Calculated properties

With PBE, we obtain for H4Li2Pt (I4/mmm) a hole conductivity effective mass (directional harmonic mean) of 1.255 m₀, a Voigt–Reuss–Hill shear modulus of 16.06 GPa, an aggregate Young's modulus Y (VRH) of 40.94 GPa, an elastic tensor component C11 of 80.08 GPa and an elastic tensor component C12 of 6.84 GPa. With PBEsol, we obtain for AsMn2Na2P (P4mm) (remark: not the ground state) a volume per atom of 16.8 A^3/atom. With revPBE+D3(BJ), we obtain for Ge3N8Si3 (R3) (biaxially strained by -2.4% in the (10-10) plane) an electron effective mass m* of 0.43 m₀. Calculations on Be4SeS3 (P-43m) with r2SCAN+rVV10 yield a volume per atom of 15.0 A^3/atom.